First-principles data

| Crystal | Symmetry | Case | Functional | Remark | Result |
|---|---|---|---|---|---|
| tetragonal Cu2ZnSiTe4 | I-42m | - | rSCAN | doubtful: it includes the strain energy of another functional's geometry | heat of formation -0.21 eV/atom |
| trigonal InGaSbCl | P3m1 | under an applied pressure of 1 GPa | rev-vdW-DF2 | - | D(E) averaged from about 0.2 eV below to about 0.2 eV above E_F 0.310 states/eV per atom |
| Hg4ZnS5 | R3m | - | PET-MAD-S 1.6 (machine-learned potential) | - | C44 14.57 GPa; polycrystalline Poisson's ratio ν (Hill average) 0.376; aggregate compressional wave velocity V_P 3.355 km s⁻¹; speed of sound (shear waves, polycrystal) 1.496 km s⁻¹; Debye temperature (elastic) 172.5 K |
| Ge2SiC | Cm | - | vdW-DF-cx | - | D(E) averaged from about 0.2 eV below to about 0.2 eV above E_F 0.050 states/eV per atom |